Q: What does DFT-r2SCAN give for an O atom (neighbours Ga at 2.01 Å (which has 5 O), Zn at 2.07 Å (5 O), In at 2.16 Å (4 O), In at 2.35 Å (6 O); 2.1 Å from the defect) at an O vacancy (charge +1; the missing O was bonded to 2 In and 1 Ga; nearest metals In at 1.9 Å, In at 2.0 Å, Ga at 2.1 Å, Ga at 2.9 Å and In at 3.5 Å) in amorphous InGaZnO4 of low density (5.24 g/cm³) (remark: a learned potential made the glass; this form is never the stable one in HSE06)?
A: The s-channel spin population in the atom's projector augmented-wave sphere is 0.010 electrons and the on-site p spin magnetisation within the PAW radius is 0.083 electrons.